Calculated properties

Crystal & System & Method & Remark & Result \\
\hline
polar orthorhombic HfO₂ (space group Pca2_1) with 9.38% of the cations replaced by Sc and 9.38% by V & stress-free, one quasi-random Hf26Sc3V3O64 cell, single domain, axis 1 the long one and 3 along the polarization as counted from fluorite & DFT (r2SCAN) & not checked against measurements; functionals disagree widely & piezoelectric stress constant e33 -0.87 C/m² \\
polar orthorhombic HfO₂ (space group Pca2_1) with 3.12% of the cations replaced by Sr and 3.12% by Mo & stress-free, one quasi-random Hf30SrMoO64 cell, single domain, axis 1 the long one and 3 along the polarization as counted from fluorite & hybrid DFT (HSE06) & not checked against measurements & piezoelectric stress constant e33 -1.75 C/m²; piezoelectric stress constant e31 -3.25 C/m²; piezoelectric stress constant e32 -1.88 C/m²; piezoelectric stress constant e15 -0.49 C/m²; piezoelectric stress constant e24 0.55 C/m² \\
La,H-codoped polar orthorhombic ZrO₂ (Pca2₁) with La on 3.12% of cation sites and H on 1.56% of anion sites & stress-free, one quasi-random Zr31LaO63H cell, single domain, axis 1 the long one and 3 along the polarization as counted from fluorite & hybrid DFT (HSE06) & not checked against measurements & piezoelectric stress constant e33 -1.40 C/m²; piezoelectric stress constant e31 -2.03 C/m²; piezoelectric stress constant e32 -1.75 C/m²; piezoelectric stress constant e15 -0.34 C/m²; piezoelectric stress constant e24 0.60 C/m² \\
polar orthorhombic ZrO₂ (space group Pca2_1) with 6.25% of the cations replaced by Y and 3.12% by W & stress-free, one quasi-random Zr29Y2WO64 cell, single domain, axis 1 the long one and 3 along the polarization as counted from fluorite & hybrid DFT (HSE06) & not checked against measurements & piezoelectric stress constant e33 -1.59 C/m²; piezoelectric stress constant e31 -2.49 C/m²; piezoelectric stress constant e32 -1.97 C/m²; piezoelectric stress constant e15 -0.38 C/m²; piezoelectric stress constant e24 0.61 C/m² \\